First-principles data

| Formula | Space group | System | Method | Remark | Specific surface energy [J m-2] |
|---|---|---|---|---|---|
| Ir₃PtAl₄ | P4/mmm, no. 123 | (110)-oriented surface, 4.1 Å slab | MS-PBEl | doubtful: it includes the strain energy of another functional's geometry | 2.4 |
| Ta₅W₄Al | P4/mmm, no. 123 | (110)-oriented surface, 6.9 Å slab | r2SCAN+SOC | doubtful: it includes the strain energy of another functional's geometry | 2.9 |